Calculated properties

LAK on r2SCAN geometries predicts that a Ga atom (bonded to 4 O; 2.58 Å from the defect) at interstitial H (charge +1; as a hydroxyl; nearest metals Zn at 2.4 Å, Ga at 2.4 Å, Ga at 2.6 Å, Zn at 2.6 Å and Ga at 2.8 Å) in non-crystalline Ga-Zn oxide of metal composition Ga:Zn = 2:1 (remark: such values missed their lab check; a learned potential made the glass; includes a lasting rearrangement of the glass) has a quadrupole coupling C_Q of ⁷¹Ga of 19.7 MHz.